BiMe3 adsorbed on α-cristobalite SiO2(101) with 4.9 single silanols per nm², coverage 0.61 per nm², intact by r²SCAN+rVV10 => minimum non-bonding separation of adsorbate C from surface H 2.34 Å, largest-magnitude change in Bi-C bond length on adsorption (signed) 0.012 Å
SiMe4 adsorbed on hydroxylated rutile SnO2(110), with 4.7 terminal OH and 4.7 bridging OH per nm², coverage 0.78 per nm², intact by r²SCAN+rVV10 => minimum non-bonding separation of adsorbate C from surface H 2.43 Å
3-hexyne adsorbed on TiN(111), with a full layer of O in the places of the next N, and H on one O in three, coverage 0.62 per nm², intact by r²SCAN+rVV10 (remark: an idealized termination) => minimum non-bonding separation of adsorbate C from surface H 2.08 Å
CoCp2 adsorbed on amorphous InGaZnO4 with 6.9 OH per nm², coverage 0.86 per nm², intact by r²SCAN+rVV10 (remark: the gap nearly closes, so it's sensitive to the cell and method; one small patch, and a learned potential made the glass; the surface is metastable, as it has a lower form) => minimum non-bonding separation of adsorbate C from surface H 2.27 Å, largest-magnitude change in Co-C bond length on adsorption (signed) -0.088 Å, largest Δd(C-C) on adsorption 0.035 Å
aniline adsorbed on Si(111), with one H on each top Si atom, coverage 0.87 per nm², intact by r²SCAN+rVV10 => minimum non-bonding separation of adsorbate C from surface H 2.69 Å
C2H6 adsorbed on an amorphous Si3N4 surface carrying 4.3 NH2 and 4.3 NH groups per nm², coverage 0.86 per nm², intact by r²SCAN+rVV10 (remark: one small patch, and a learned potential made the glass; the surface is metastable, as it has a lower form) => minimum non-bonding separation of adsorbate C from surface H 2.44 Å, largest-magnitude change in C-H bond length on adsorption (signed) 0.004 Å, largest Δd(C-C) on adsorption 0.000 Å
Ta(NtBu)(NEt2)3 adsorbed on 4H-SiC(0001), with one OH on each top Si atom, coverage 0.56 per nm², intact by r²SCAN+rVV10 (remark: an idealized termination) => minimum non-bonding separation of adsorbate C from surface H 2.56 Å
Ti(NEtMe)4 adsorbed on hydroxylated α-Al2O3(0001), with 15.3 bridging OH per nm², coverage 0.73 per nm², intact by r²SCAN+rVV10 => minimum non-bonding separation of adsorbate C from surface H 2.45 Å, largest-magnitude change in Ti-N bond length on adsorption (signed) 0.018 Å